Calculated properties

crystal	system	theory	remark	result
the aqueous oxidation of the Si-Ge bond of SiH2(GeH3)-GeH3 (a cluster model of SiGe) by Cl2	3 further explicit waters, etchant at 1 mol/L, one-step oxidation	PBE0-D3(BJ)/SMD//B3LYP-D4	this method missed its lab check; ωB97M-V's barriers for Ge and SiGe are far above those from measured etch rates	Gibbs energy barrier at 25 °C (largest rise from the reactants or any minimum reached first) 77.9 kJ/mol; log10 of the Eyring rate per bond in s⁻¹ (25 °C, 1 mol/L of etchant) -0.9
Si(OH)3–CH3 + F⁻(aq) (Si–C cleavage, low-k OSG cluster model)	no added explicit waters, c(etchant) = 1 mol dm⁻³, via an associative pathway	DLPNO-CCSD(T)/CBS//B3LYP-D4 plus ωB97M-V/SMD solvation	this method missed its lab check; B3LYP-D4 and ωB97M-V disagree, so the saddle may be misplaced; with so few waters the barrier may be far off	Gibbs energy barrier at 25 °C (largest rise from the reactants or any minimum reached first) 109.9 kJ/mol; log10 of the Eyring rate per bond in s⁻¹ (25 °C, 1 mol/L of etchant) -6.5
the aqueous cleavage of the Si-O bond of Si(OH)2F-OSiH3 (a cluster model of SiO2) by HF	4 further explicit waters, etchant at 1 mol/L, an alternative to the lowest path found, associative path	ωB97M-V/C-PCM//B3LYP-D4	this method missed its lab check	Gibbs energy barrier at 25 °C (largest rise from the reactants or any minimum reached first) 49.6 kJ/mol
the aqueous cleavage of the Ta-O bond of TaO(OH)2-OTaO(OH)2 (a cluster model of Ta2O5) by OH⁻	1 further explicit water, etchant at 1 mol/L, hydrolysis	LC-ωPBE-D3(BJ)/SMD//B3LYP-D4	this method missed its lab check; the metal has fewer neighbors than in many solids, so may react far more easily than its film; the metal may hold too few waters; with so few waters the barrier may be far off; ωB97M-V's barriers on metals are below measured ones; forms with a further bridge, which can be much lower, were left out	Gibbs energy barrier at 25 °C (largest rise from the reactants or any minimum reached first) 49.1 kJ/mol; log10 of the Eyring rate per bond in s⁻¹ (25 °C, 1 mol/L of etchant) 4.2
Ge–Ge bond breaking in GeH2(OH)–GeH3 by neutral HF accompanied by H3O⁺ in aqueous medium, a molecular model of germanium	microsolvated by 3 additional H2O, c(preassociated etchant) = 1 mol/L, direct path without an adduct	PBE0-D3(BJ)/SMD//B3LYP-D4	this method missed its lab check; ωB97M-V's barriers for Ge and SiGe are far above those from measured etch rates	Gibbs energy barrier at 25 °C (largest rise from the reactants or any minimum reached first) 155.5 kJ/mol; log10 of the Eyring rate per bond in s⁻¹ (25 °C, 1 mol/L of preassociated etchant) -14.4
aqueous-phase scission of the germanium–silicon bond in Ge(SiH3)(OH)2-SiH3 (a molecular model for SiGe) by the OH⁻ ion	1 M etchant, 2 more waters treated explicitly, associative channel, distinct from the lowest-lying path found	ωB97M-V/C-PCM//B3LYP-D4	this method missed its lab check; ωB97M-V's barriers for Ge and SiGe are far above those from measured etch rates	Gibbs energy barrier at 25 °C (largest rise from the reactants or any minimum reached first) 56.2 kJ/mol
the aqueous cleavage of the Si-P bond of SiH2(OH)-PH2 (a cluster model of phosphorus-doped silicon) by water (helped by H3PO4)	3 further explicit waters, etchant at 1 mol/L, associative path	ωB97M-V/SMD//B3LYP-D4	this method missed its lab check	Gibbs energy barrier at 25 °C (largest rise from the reactants or any minimum reached first) 79.8 kJ/mol; log10 of the Eyring rate per bond in s⁻¹ (25 °C, 1 mol/L of etchant) -1.2; log10 of the second-order Eyring rate constant per bond in L mol⁻¹ s⁻¹ (25 °C, dilute limit) -1.2
oxidative attack of aqueous HO2⁻ on the Si–Ge bond of the Si(OH)F2–GeH3 cluster model of SiGe	3 additional explicit water molecules, 1 M etchant, stepwise oxidation	PBE0-D3(BJ)/SMD//B3LYP-D4	this method missed its lab check; another of the molecules may react from a side branch more easily; rough, as its top isn't a saddle; ωB97M-V's barriers for Ge and SiGe are far above those from measured etch rates	Gibbs energy barrier at 25 °C (largest rise from the reactants or any minimum reached first) 47.3 kJ/mol; log10 of the Eyring rate per bond in s⁻¹ (25 °C, 1 mol/L of etchant) 4.5
reaction of OH⁻ with Ge(OGeH3)2(GeH3)-GeH3 in water breaking the Ge-Ge bond (cluster model of Ge under native GeOx)	1 M etchant, 3 more waters treated explicitly, associative channel	r²SCAN-D4/SMD//B3LYP-D4	this method missed its lab check; ωB97M-V's barriers for Ge and SiGe are far above those from measured etch rates	Gibbs energy barrier at 25 °C (largest rise from the reactants or any minimum reached first) 57.4 kJ/mol; log10 of the Eyring rate per bond in s⁻¹ (25 °C, 1 mol/L of etchant) 2.7
Si–Si oxidation by HO2⁻(aq) in silicon modeled as the SiF3-SiH(SiH3)2 cluster	3 further explicit waters, etchant at 1 mol/L, a second alternative to the lowest path found, multistep oxidation	r²SCAN-D4/SMD//B3LYP-D4	this method missed its lab check; rough, as a constrained structure stands in for a saddle	Gibbs energy barrier at 25 °C (largest rise from the reactants or any minimum reached first) 45.0 kJ/mol
aqueous-phase scission of the silicon–oxygen bond in Si(OH)2F-OSi(OH)3 (a molecular model for SiO2) by the HF2⁻ ion	1 M etchant, 4 more waters treated explicitly, associative channel	ωB97M-V/SMD//B3LYP-D4	this method missed its lab check; the vibrations don't confirm a saddle	Gibbs energy barrier at 25 °C (largest rise from the reactants or any minimum reached first) 32.4 kJ/mol; log10 of the Eyring rate per bond in s⁻¹ (25 °C, 1 mol/L of etchant) 7.1; log10 of the second-order Eyring rate constant per bond in L mol⁻¹ s⁻¹ (25 °C, dilute limit) 7.6
acid-mediated hydrolysis of the silicon–chlorine bond by aqueous H3O⁺ on a halogen-etched silicon surface modeled as a Si(SiH3)3–Cl cluster	no further explicit waters, etchant at 1 mol/L, direct path with no adduct	DLPNO-CCSD(T)/CBS//B3LYP-D4 plus ωB97M-V/SMD solvation	this method missed its lab check; with so few waters the barrier may be far off	Gibbs energy barrier at 25 °C (largest rise from the reactants or any minimum reached first) 202.0 kJ/mol; log10 of the Eyring rate per bond in s⁻¹ (25 °C, 1 mol/L of etchant) -22.6